Relaxed structures from a DFT study of antisite disorder in Al2La (Fd-3m); long-range order parameter 0.76, where 1 is ordered and 0 random

They can include metastable forms, forms that only their symmetry keeps from distorting, and reference structures, such as a clean host or a free molecule. Many lattices were held, and may come from another functional. Learned potentials proposed many of the starting structures, and made any amorphous part.

A periodic cell (136 Al and 68 La atoms), relaxed in PBEsol with the lattice free:
204
Lattice="4.0573 -12.3157 8.1691 -12.1421 -8.1247 -3.9711 8.2589 -8.1512 -16.3214" pbc="T T T"
Al -2.441 -15.24 -19.254
Al -0.545 -15.575 -17.248
Al 2.647 -11.597 -17.249
La -3.507 -15.902 -15.997
La -0.379 -12.749 -15.704
Al -0.727 -17.531 -15.302
Al -2.864 -19.397 -15.176
Al 1.253 -15.549 -15.17
Al 2.904 -13.412 -15.106
Al -5.017 -13.077 -15.105
Al 4.599 -11.3 -14.975
La 7.034 -8.573 -15.026
La 2.168 -18.452 -14.158
La 1.704 -10.427 -14.197
La -1.893 -22.54 -14.039
La 5.903 -14.253 -13.893
La 7.453 -11.417 -13.867
Al -2.14 -14.372 -13.526
Al 1.115 -21.474 -13.253
Al -0.897 -19.473 -13.238
Al -2.946 -17.337 -13.151
Al -5.013 -15.236 -13.205
Al -7.042 -13.254 -13.218
Al 5.167 -17.378 -13.091
Al 3.04 -15.426 -13.087
Al 9.134 -13.845 -13.066
Al -1.148 -11.306 -13.052
Al 4.764 -9.413 -13.134
Al 1.005 -13.399 -13.012
La 0.005 -16.422 -12.323
La -4.038 -12.227 -12.181
La 0.125 -24.659 -12.059
La 4.117 -20.442 -12.135
La 3.97 -12.344 -12.02
La -3.921 -20.203 -11.936
La 8.075 -16.588 -11.747
Al -5.075 -17.281 -11.276
Al 5.218 -7.137 -11.311
Al 1.102 -19.466 -11.183
Al -7.02 -11.243 -11.185
Al 2.977 -9.271 -11.206
Al -1.004 -21.385 -11.129
Al 3.117 -17.435 -11.125
Al -2.994 -15.324 -11.15
Al 7.199 -13.287 -11.084
Al 0.98 -11.304 -11.083
Al 5.08 -15.37 -11.009
Al -1.052 -13.373 -11.002
La 3.694 -25.298 -10.645
Al -1.563 -18.438 -10.421
La 6.22 -10.17 -10.283
La 1.918 -22.462 -10.181
La -5.981 -14.242 -10.17
La 6.137 -18.547 -10.102
La 1.984 -14.408 -10.137
La -1.993 -10.247 -10.105
Al -1.505 -26.087 -9.46
Al -0.888 -15.667 -9.436
Al 5.009 -21.775 -9.163
Al 1.083 -17.478 -9.205
Al 3.062 -11.205 -9.156
Al 1.018 -9.214 -9.157
Al 0.977 -25.336 -9.079
Al -1.079 -23.384 -9.068
Al 3.077 -19.517 -9.084
Al 5.159 -13.24 -9.066
Al -5.078 -11.108 -9.132
Al -0.979 -7.159 -9.142
Al -3.178 -21.44 -8.981
Al -5.204 -19.389 -9.005
Al 7.085 -15.212 -8.989
La 9.283 -17.801 -8.415
La -3.889 -16.648 -8.403
La 8.221 -21.017 -8.292
La -8.151 -12.073 -8.29
La -0.1 -20.382 -8.214
La 4.088 -8.154 -8.232
La -4.015 -8.102 -8.202
La 3.992 -16.334 -8.106
La 0.146 -12.262 -7.909
Al 3.06 -13.283 -7.362
Al -0.985 -17.478 -7.319
Al 3.082 -5.086 -7.257
Al -3.035 -19.427 -7.184
Al -5.134 -13.021 -7.243
Al -3.055 -11.147 -7.178
Al 5.117 -11.139 -7.227
Al -0.976 -9.204 -7.161
Al -9.025 -9.092 -7.153
Al 1.07 -7.114 -7.231
Al 2.912 -21.581 -7.093
Al 0.913 -15.403 -7.138
Al -7.062 -15.286 -7.116
La -2.263 -14.338 -7.094
Al 0.89 -23.382 -7.013
Al 8.97 -15.07 -7.015
Al 6.811 -16.947 -6.902
La 5.489 -19.718 -6.789
La 2.155 -10.148 -6.177
La -5.985 -10.052 -6.081
La -1.976 -6.127 -6.14
La -2.103 -22.425 -5.953
La -6.128 -18.379 -5.976
La 1.899 -18.42 -6.048
Al 8.303 -19.166 -5.652
La 5.689 -14.013 -5.731
Al -4.892 -15.237 -5.599
Al -3.025 -17.364 -5.355
Al -6.957 -13.057 -5.305
Al -8.919 -11.08 -5.175
Al 5.132 -9.127 -5.193
Al -4.907 -7.136 -5.157
Al 3.133 -7.09 -5.226
Al 1.05 -5.122 -5.208
Al -0.954 -19.421 -5.145
Al 2.822 -15.563 -5.112
Al -0.921 -11.229 -5.054
Al -2.939 -9.219 -5.127
Al -10.939 -9.026 -5.079
Al 0.931 -21.482 -5.01
Al 4.9 -17.293 -5.019
Al 2.132 -12.987 -4.978
Al -0.264 -13.973 -4.885
Al -0.413 -16.637 -4.716
Al -3.56 -19.93 -4.58
La 0.18 -8.247 -4.264
La -3.901 -12.326 -4.178
La 8.113 -16.38 -4.122
Al 4.17 -11.679 -3.964
La -7.729 -8.002 -3.96
La 3.87 -20.577 -3.91
La -7.052 -15.619 -3.331
Al -0.9 -5.178 -3.276
Al 1.11 -3.006 -3.254
La -2.936 -15.202 -3.21
Al 3.139 -9.18 -3.219
Al -4.938 -17.964 -3.072
Al -6.847 -11.219 -3.059
Al -4.893 -9.245 -3.051
Al -2.898 -7.233 -3.133
Al -1.062 -21.45 -3.013
Al 1.008 -19.467 -3
Al 2.985 -17.499 -2.978
Al 4.991 -15.6 -2.986
La -9.071 -13.477 -3.004
Al 1.098 -11.143 -3.03
La -5.528 -21.591 -2.816
Al 7.139 -13.321 -2.774
Al -0.881 -12.959 -2.567
La 1.825 -14.527 -2.28
La 6.15 -18.553 -2.171
La 2.082 -5.954 -2.233
La -1.944 -18.42 -2.136
La -1.996 -10.159 -2.013
La -9.874 -10.131 -1.999
Al -5.5 -13.626 -1.57
Al 4.85 -13.47 -1.477
Al -0.77 -7.366 -1.392
Al 3.145 -11.5 -1.34
Al -6.087 -6.3 -1.35
Al 7.097 -15.556 -1.16
Al -2.935 -21.406 -0.917
Al 1.069 -17.435 -0.95
Al -0.927 -15.324 -0.868
Al -4.894 -11.104 -0.885
Al -6.896 -9.309 -0.945
Al -4.967 -19.287 -0.759
Al -7.164 -17.514 -0.752
Al -2.883 -13.097 -0.817
La -2.64 -4.956 -0.762
Al 0.589 -3.456 -0.543
La 1.995 -8.815 -0.307
La -4.114 -16.233 -0.092
La 4.113 -16.377 -0.006
La -8.043 -12.462 -0.005
La -3.976 -8.174 0.061
La 0.348 -12.066 0.207
Al 0.129 -5.775 0.562
Al 3.223 -13.381 0.837
Al 4.533 -10.862 0.932
Al 1.086 -15.347 1.008
Al -2.934 -19.335 1.053
Al -0.949 -17.356 1.061
Al -7.142 -15.412 1.068
Al -5 -13.229 1.138
Al -2.912 -11.148 1.162
La -0.429 -8.698 1.465
La -1.883 -14.242 1.985
La -5.96 -18.344 2.134
Al 1.969 -10.415 2.645
Al -2.982 -17.281 2.94
Al 3.082 -15.401 2.979
Al -5.033 -15.3 3.031
Al 1.125 -13.392 3.053
Al 2.679 -7.658 3.068
Al -0.991 -11.305 3.185
La 4.171 -12.443 3.808
La -0.168 -16.608 4.322
Al -2.858 -15.004 4.807
Al -0.901 -13.341 4.986
Al 1.091 -11.439 5.126
Al 3.012 -9.364 5.16
La 2.216 -14.383 5.976
Al 3.283 -11.456 6.781

A periodic cell (136 Al and 68 La atoms), relaxed in PBEsol with the lattice free:
204
Lattice="8.1352 -12.3499 4.0926 -16.2435 -4.0487 4.2435 0.1755 -8.0783 -16.2556" pbc="T T T"
Al -0.842 -9.126 -15.211
La -5.815 -10.409 -14.123
Al 3.22 -15.136 -13.16
Al 1.188 -13.183 -13.192
Al -0.827 -11.133 -13.169
Al -2.872 -9.147 -13.209
Al -9.021 -11.261 -13.072
La 0.207 -16.305 -12.312
La -3.902 -12.157 -12.107
La 0.122 -8.096 -12.14
La -12.074 -12.247 -11.917
Al -3.054 -7.013 -11.319
Al 3.268 -16.993 -11.217
Al 5.315 -15.215 -11.189
Al -0.861 -13.171 -11.159
Al 1.237 -11.167 -11.154
Al -4.969 -9.091 -11.179
Al -2.922 -15.224 -11.11
Al -6.992 -11.198 -11.067
Al -4.924 -17.255 -11.029
Al -11.03 -15.272 -10.954
Al -9.002 -13.233 -11.037
La 6.12 -18.45 -10.287
La 2.16 -14.2 -10.171
La -1.899 -10.164 -10.168
La -1.944 -18.376 -10.138
La -5.974 -14.24 -10.061
La -10.042 -10.133 -10.079
La -9.973 -18.276 -9.95
La -14.073 -14.197 -9.954
La 2.739 -19.617 -9.915
Al -0.978 -15.29 -9.304
Al -1.036 -6.828 -9.322
Al 1.411 -9.141 -9.221
Al 1.026 -17.191 -9.087
Al -2.934 -13.186 -9.132
Al -4.968 -11.136 -9.131
Al -6.995 -9.116 -9.126
Al -2.909 -21.544 -9.03
Al -6.948 -17.291 -8.984
Al -8.987 -15.237 -8.996
Al -11.001 -13.208 -8.951
Al 3.377 -11.222 -9.024
Al -13.069 -11.138 -9.01
Al -4.924 -19.343 -8.943
La -4.027 -8.019 -8.174
La 0.202 -12.137 -8.101
La 0.028 -20.545 -8.004
La -3.969 -16.323 -8.021
La 4.275 -16.129 -8.035
La -8.013 -12.154 -8.048
La -7.794 -20.267 -7.852
La -11.983 -16.205 -7.925
Al 7.184 -17.367 -7.275
Al -2.917 -19.463 -7.086
Al -1.003 -17.487 -7.065
Al -6.979 -15.232 -7.081
Al -4.988 -13.155 -7.119
Al -2.949 -11.183 -7.119
Al -9.037 -9.097 -7.114
La -0.711 -9.017 -7.144
Al -6.987 -7.081 -7.092
Al -4.888 -21.486 -7.024
Al 3.284 -13.283 -6.958
Al -11.031 -11.155 -7.035
Al -6.99 -23.457 -6.911
Al -8.889 -17.278 -6.947
La 0.73 -14.952 -6.855
Al -12.976 -13.193 -6.941
La 0.989 -6.545 -6.793
La -14.129 -10.044 -6.166
La 2.064 -18.404 -6.05
La -2.174 -14.325 -6.145
La -5.939 -10.087 -6.1
La -2.066 -5.989 -6.053
Al -5.917 -18.121 -5.95
La -9.837 -14.316 -5.836
La 2.484 -10.328 -5.817
Al 5.517 -14.621 -5.555
Al -0.559 -3.278 -5.26
Al -11.014 -9.092 -5.198
Al -3.057 -17.427 -5.128
Al -11.02 -17.342 -5.062
Al 5.1 -17.316 -5.07
Al -5.092 -15.315 -5.144
Al -6.95 -13.119 -5.104
Al -7.048 -21.48 -4.976
Al -0.943 -19.464 -5.045
Al -0.869 -11.224 -5.02
Al -9.05 -11.137 -5.027
Al -2.988 -9.116 -5.005
Al -4.956 -7.045 -5.047
Al -9.007 -19.355 -4.941
Al 3.03 -15.403 -4.898
Al 1.496 -13.052 -4.716
Al -7.674 -16.586 -4.409
La -4.051 -20.35 -4.143
Al 4.15 -12.645 -4.065
La -3.995 -12.258 -4.081
La -8.033 -8.115 -4.146
Al 1.563 -5.281 -4
La 0.07 -16.484 -3.899
La -11.999 -12.128 -3.902
La -3.608 -3.832 -3.918
La 0.163 -8.175 -3.715
Al -13.054 -8.878 -3.468
Al -11.044 -7.029 -3.422
Al -6.969 -19.418 -3.184
Al -5.054 -17.367 -3.154
Al -3.17 -15.446 -3.194
Al -6.94 -11.204 -3.137
Al -4.955 -9.1 -3.061
Al 3.159 -17.37 -2.954
Al -2.958 -7.053 -3.001
Al -0.94 -5.15 -3.01
Al -8.899 -5.134 -3.043
Al 5.177 -15.388 -2.914
La -0.988 -13.429 -2.883
Al 0.863 -2.989 -2.891
Al -9.038 -12.909 -2.798
Al 1.145 -11.163 -2.731
Al 3.057 -9.193 -2.731
La -10.259 -15.897 -2.478
La -6.109 -14.32 -2.238
La -1.915 -18.327 -2.13
La -1.916 -10.032 -2.019
La -5.879 -5.981 -1.992
La 2.27 -14.254 -1.857
La -10.624 -10.04 -1.829
Al -7.43 -17.236 -1.636
Al 2.253 -6.391 -1.583
La -13.493 -6.692 -1.301
Al 5.142 -13.293 -1.06
Al -5.059 -11.095 -1.062
Al -5.103 -19.093 -1.039
La -7.461 -9.001 -1.028
Al 1.269 -17.436 -0.924
Al -3.25 -13.06 -0.904
Al -1.023 -7.097 -0.897
Al -2.942 -5.117 -0.928
Al -4.787 -3.118 -0.947
Al -0.643 -15.555 -0.84
Al -10.912 -13.114 -0.771
Al 3.058 -11.263 -0.75
Al 0.985 -9.188 -0.74
La -9.751 -6.96 -0.657
Al -13.103 -11.408 -0.513
Al -8.685 -14.687 -0.442
La -8.162 -19.993 -0.179
La -3.674 -16.298 -0.117
La -0.034 -4.067 -0.11
La -4.158 -8.043 0.019
La -7.985 -4.081 0.116
La -7.979 -11.974 0.288
La 3.905 -8.347 0.285
Al -9.45 -17.211 0.723
La 0.153 -12.108 0.703
Al -3.067 -10.892 0.749
Al -12.135 -8.744 0.906
Al -1.148 -9.065 1.05
Al 0.975 -7.064 1.039
La -6.634 -16.037 1.056
Al 1.369 -15.381 1.142
Al 5.151 -11.3 1.104
Al 2.996 -5.153 1.061
Al -5.003 -5.146 1.139
Al -2.964 -3.203 1.129
Al 3.294 -13.358 1.187
Al -7.106 -7.044 1.26
Al -11.167 -11.395 1.405
Al -9.339 -9.322 1.414
Al -13.346 -5.197 1.539
Al -1.27 -14.828 1.621
La -4.101 -13.495 2.074
La -1.984 -6.086 2.072
La -10.309 -14.452 2.207
Al 6.05 -13.94 2.34
La -5.966 -10.343 2.339
La -10.325 -6.286 2.34
Al -2.854 -16.537 2.953
Al -1.935 -11.176 3.041
Al 3.07 -10.909 2.977
Al 7.14 -11.263 3.077
Al 5.228 -9.141 3.084
Al -3.121 -8.915 3.066
Al -7.193 -13.479 3.206
Al -5.127 -7.123 3.179
Al -7.157 -5.163 3.226
Al 1.635 -13.448 3.349
Al -9.188 -11.357 3.331
Al -13.266 -7.265 3.304
Al -15.344 -5.041 3.322
Al -11.248 -9.345 3.417
Al -5.283 -15.805 3.7
Al 0.514 -11.237 4.036
La -8.13 -8.238 4.219
Al 4.417 -13.043 4.327
La -8.281 -16.652 4.389
La -1.253 -13.652 4.587
Al -4.411 -11.899 4.737
Al -9.109 -13.347 5.288
Al -7.154 -11.281 5.304
Al -3.237 -15.748 5.51
La -6.094 -14.29 6.275

A periodic cell (136 Al and 68 La atoms), relaxed in PBEsol with the lattice free:
204
Lattice="0.09 16.3765 -0.1223 4.2656 -3.9494 -16.3577 -16.2577 -4.1537 -3.8369" pbc="T T T"
Al -11.285 1.036 -19.125
Al -8.749 3.334 -19.142
Al -11.094 -7.088 -18.991
Al -9.064 -5.079 -19.004
Al -8.671 0.696 -18.841
La -5.741 2.142 -18.611
Al -7.02 -3.319 -18.442
La -9.889 6.202 -18.13
La -9.934 -2.079 -17.945
La -6.028 -6.097 -17.798
Al -6.829 -0.86 -17.64
Al -2.687 3.164 -17.424
Al -4.706 5.157 -17.393
Al -0.845 9.35 -17.42
Al -4.704 -3.015 -17.32
Al -6.937 7.337 -17.196
Al -9.009 9.253 -17.152
Al -2.884 -5.038 -17.114
Al -0.715 1.229 -17.085
Al -10.275 2.956 -17.063
Al -11.11 -5.12 -17.031
Al -12.81 2.997 -16.643
La -3.804 -0.021 -16.482
Al 0.093 4.316 -16.405
Al -8.443 -4.527 -16.279
La 0.123 -3.941 -16.274
La -11.923 -0.102 -16.323
La 4.191 0.041 -16.245
La -4.018 8.085 -16.154
La -12.079 8.303 -16.161
La -7.534 4.553 -16.125
La 4.079 8.109 -16.062
La -7.626 1.442 -15.749
Al -4.689 3.039 -15.559
Al -2.63 5.149 -15.48
Al -0.786 7.23 -15.393
Al 1.118 9.413 -15.445
Al 3.216 11.404 -15.395
Al -0.863 -0.964 -15.254
Al 3.12 3.029 -15.343
Al -11.17 5.209 -15.324
Al -2.974 -3.035 -15.168
Al 1.225 1.046 -15.237
Al -9.041 7.398 -15.172
Al -11.033 -3.073 -15.051
Al -6.998 9.347 -15.086
Al -13.131 -5.166 -15.012
Al -4.896 -5.159 -15.025
Al -9.241 -1.028 -14.997
La -6.372 -2.379 -14.662
Al 1.945 5.59 -14.617
La -1.806 2.253 -14.36
La -1.843 10.258 -14.262
La 2.081 -1.953 -14.141
La -10.771 2.073 -14.082
La -10.135 -5.942 -13.959
Al -5.826 6.363 -13.788
Al -5.203 0.739 -13.741
La -8.773 4.838 -13.382
Al -0.719 5.151 -13.368
Al 3.196 9.644 -13.363
Al 1.139 11.373 -13.355
Al -2.983 -0.948 -13.326
Al 1.209 3.025 -13.344
Al -6.064 3.368 -13.284
Al -2.735 7.214 -13.303
Al -4.865 9.146 -13.254
Al -0.951 -2.997 -13.222
Al 3.21 1.037 -13.213
Al -11.022 7.241 -13.144
Al -13.039 9.195 -13.148
Al -9.181 -2.953 -12.97
Al -11.114 -1 -12.964
Al -6.96 11.282 -12.999
Al -3.624 4.684 -12.912
La 0.401 8.133 -12.531
La -8.084 0.154 -12.302
La 0.17 0.065 -12.22
Al -13.237 1.009 -12.197
La -4.077 -4.021 -12.133
La -7.866 8.338 -12.073
La -12.196 3.995 -11.907
Al -11.927 -4.036 -11.575
La -3.242 1.775 -11.584
Al -5.024 -0.862 -11.416
Al -7.039 -2.798 -11.324
Al -2.745 9.05 -11.328
Al -0.734 11.279 -11.333
Al 1.18 13.341 -11.278
Al -0.574 3.129 -11.171
La 1.759 5.227 -11.205
Al -4.839 7.16 -11.186
Al -9.154 11.359 -11.219
Al -6.819 5.291 -11.108
Al -13.065 7.192 -11.066
Al -11.059 9.322 -11.117
Al -13.027 -1.402 -10.97
Al -10.907 0.968 -11.05
Al -9.157 3.073 -11.024
Al -5.477 9.825 -10.692
Al -13.731 10.532 -10.646
La -6.046 2.218 -10.363
La -1.919 6.025 -10.31
La -1.913 -1.864 -10.234
La 2.193 10.265 -10.228
La -10.088 6.26 -10.136
La 2.337 1.847 -10.015
La -10.006 -1.99 -9.872
Al -4.988 -2.636 -9.304
Al -6.963 -0.854 -9.295
La -3.121 11.353 -9.338
Al 1.105 -1.026 -9.187
Al -8.995 1.084 -9.171
Al -0.865 1.077 -9.155
Al 1.002 7.295 -9.16
Al -0.853 9.261 -9.235
Al -11.007 3.283 -9.054
Al -4.892 5.182 -9.122
Al -6.948 7.292 -9.106
Al -9.122 9.17 -9.116
Al -13.107 5.183 -9.014
Al -2.876 3.175 -8.917
Al -10.764 11.431 -8.947
La -7.309 11.76 -8.769
La -13.008 0.797 -8.746
Al -12.837 -2.753 -8.634
La -7.969 4.175 -8.18
La -3.983 8.312 -8.183
La -12.322 8.465 -8.166
La -3.934 0.121 -8.124
La 0.209 4.032 -7.969
La 0.339 12.489 -8.048
Al -6.986 1.067 -7.26
Al -8.733 -0.921 -7.178
Al -5.105 2.976 -7.239
Al -10.956 5.322 -7.216
Al 1.082 9.372 -7.185
Al -0.878 -0.981 -7.128
Al 1.165 0.941 -7.118
Al -9.001 7.198 -7.123
Al -0.977 7.267 -7.149
Al -2.783 13.43 -7.11
Al -12.946 3.374 -6.991
Al -6.964 9.112 -7.026
Al -12.639 11.545 -7.015
Al -11.384 -0.968 -6.893
Al -4.845 11.242 -6.913
Al -15.239 8.828 -6.82
Al -15.312 0.933 -6.569
Al 1.602 6.82 -6.562
La -5.923 -2.015 -6.265
La -10.102 1.94 -6.297
La -3.016 4.974 -6.319
La -5.895 6.199 -6.108
La -9.982 10.041 -6.051
La -1.837 10.324 -6.067
La -1.87 1.888 -5.989
La -9.824 -3.405 -5.884
La -14.128 -1.969 -5.787
La -14.081 5.96 -5.609
Al -7.232 2.842 -5.334
Al -6.993 11.203 -5.304
Al -8.888 5.156 -5.199
La -15.038 11.288 -5.166
Al -0.186 5.191 -5.091
Al -11.03 7.185 -5.115
Al 1.104 11.211 -5.052
Al -0.863 13.235 -5.075
Al -2.897 -1.057 -5.028
Al -4.956 1.131 -5.027
Al 1.043 2.771 -5.02
Al -2.898 7.58 -4.981
Al -4.986 9.29 -5.039
Al -13.057 9.006 -4.914
Al -15.567 2.951 -4.771
Al -11.394 4.393 -4.707
La -12.817 1.567 -4.581
Al -11.142 -1.145 -4.27
La 0.41 -0.308 -4.25
La -8.171 0.153 -4.03
La 0.177 8.134 -3.998
La -7.989 8.178 -4.045
La -3.9 12.308 -4.044
La -12.181 12.185 -3.741
Al -3.593 3.308 -3.619
La -7.411 13.551 -3.431
La -6.353 4.835 -3.333
Al -9.139 3.056 -3.22
Al -4.989 -1.017 -3.079
Al -2.89 0.802 -2.973
Al -0.926 2.974 -2.983
Al -2.945 9.29 -2.957
Al -4.93 7.444 -2.932
Al -11.054 9.159 -2.919
Al -0.937 11.141 -2.944
Al -9.209 11.154 -2.922
La -2.251 6.015 -2.127
La -1.976 14.198 -2.072
La -5.968 1.823 -1.953
La -6.008 10.264 -1.994
Al -1.105 9.123 -0.963
Al -3.057 2.976 -0.907
Al -3.049 11.2 -0.944
Al -1.136 1.065 -0.842
